r²SCAN ΔSCF on r²SCAN+rVV10 geometries run on α-cristobalite SiO₂(101) slab with single (Q3) silanols at a coverage of 4.9 nm⁻², surface O atom (bonded to H and Si, and to Ru of the adsorbate; level with the adsorbate-free surface's top heavy atom) beside the adsorbed product of the step O-H* + Ru(EtCp)(dmpd) → O-Ru(EtCp)* + Hdmpd (dmpd = 2,4-dimethylpentadienyl), θ = 0.61 nm⁻² (remark: its lab check passed, but had no case like this; the product may have lower forms) finished: core-level O 1s binding energy (from the vacuum level of the adsorbate-free surface, calibrated to one measured line) = 539.21 eV, core-level O 1s binding-energy shift (relative to the substrate's own line) = 1.24 eV, initial-state part of the O 1s shift (relative to the substrate's own line) = 1.13 eV, final-state (screening) part of the O 1s shift (relative to the substrate's own line) = 0.11 eV